First-principles data

According to ωB97M-V//ωB97X-D3(BJ), the gas-phase dissociation Li(OAc)⁺ → Li + OAc⁺ (rearranged) (remark: not checked against measurements) has a dissociation energy at 0 K of 3.76 eV. According to ωB97M-V//ωB97X-D3(BJ), the gas-phase dissociation GaMe(OSiMe3)⁻ → Ga(OSiMe3) + CH3⁻ (remark: not checked against measurements) has a dissociation energy at 0 K of 2.32 eV. According to ωB97M-V//ωB97X-D3(BJ), the gas-phase dissociation AsPhCl2⁺ → AsCl2⁺ + Ph (remark: not checked against measurements) has a dissociation energy at 0 K of 2.64 eV. At the ωB97M-V//ωB97X-D3(BJ) level, the gas-phase dissociation NbO(NH2)2⁻ → NbO(NH2)⁻ + NH2 (remark: not checked against measurements; a ground state's spin is unsure) shows a dissociation energy at 0 K of 4.18 eV. At the ωB97M-V//ωB97X-D3(BJ) level, the gas-phase dissociation TeEtF⁺ → TeEt + F⁺ (remark: not checked against measurements) shows a dissociation energy at 0 K of 12.66 eV. At the ωB97M-V//ωB97X-D3(BJ) level, the gas-phase dissociation TaHCl4⁺ → TaCl4 + H⁺ (remark: not checked against measurements) shows a dissociation energy at 0 K of 6.16 eV. At the ωB97M-V//ωB97X-D3(BJ) level, ZnCl(O<sub>2</sub>CH)⁺(g) dissociating from its rearranged geometry to Zn(O<sub>2</sub>CH)⁺(g) and Cl(g) (remark: not checked against measurements) shows a dissociation energy at 0 K of 1.90 eV. At the ωB97M-V//ωB97X-D3(BJ) level, the gas-phase dissociation nPrSH⁻ (in loosely held pieces) → CH3CH2CHSH + H⁻ (parent molecule: 1-propanethiol) (remark: not checked against measurements; the ion is at best metastable) shows a dissociation energy at 0 K of 2.54 eV. At the ωB97M-V//ωB97X-D3(BJ) level, the gas-phase reaction AlHCl⁻ → AlCl + H⁻ (remark: not checked against measurements) shows a dissociation energy at 0 K of 2.22 eV. At the ωB97M-V//ωB97X-D3(BJ) level, the gas-phase dissociation benzotriazole⁺ → C6H4N3⁺ (SMILES c1ccc2c(c1)[N]N=N2) + H (remark: not checked against measurements; a ground state's spin is unsure) shows a dissociation energy at 0 K of 4.77 eV. At the ωB97M-V//ωB97X-D3(BJ) level, the gas-phase reaction GaH<sub>2</sub>Cl⁻ → GaH<sub>2</sub> + Cl⁻ (remark: not checked against measurements) shows a dissociation energy at 0 K of 1.67 eV. At the ωB97M-V//ωB97X-D3(BJ) level, the gas-phase dissociation IMe⁺ → C4H5N2⁺ (SMILES C[N+]1=[C-][N]C=C1) + CH3 (parent molecule: 1,3-dimethylimidazol-2-ylidene) (remark: not checked against measurements) shows a dissociation energy at 0 K of 3.99 eV. According to ωB97M-V//ωB97X-D3(BJ), loss of Cl⁺ from gas-phase SiHCl<sub>3</sub>⁺ leaving neutral SiHCl<sub>2</sub> (remark: not checked against measurements) has a dissociation energy at 0 K of 6.47 eV. At the ωB97M-V//ωB97X-D3(BJ) level, the gas-phase dissociation GaCl(NMe2)2⁻ → Ga(NMe2)2⁻ + Cl (remark: not checked against measurements) shows a dissociation energy at 0 K of 3.50 eV. At the ωB97M-V//ωB97X-D3(BJ) level, the gas-phase dissociation Hf(NHMe)(OMe)3⁺ → Hf(NHMe)(OMe)2⁺ + OCH3 (remark: not checked against measurements) shows a dissociation energy at 0 K of 3.21 eV. At the ωB97M-V//ωB97X-D3(BJ) level, the gas-phase dissociation Ti(SH)⁺ → Ti + SH⁺ (remark: not checked against measurements; a ground state's spin is unsure) shows a dissociation energy at 0 K of 6.87 eV.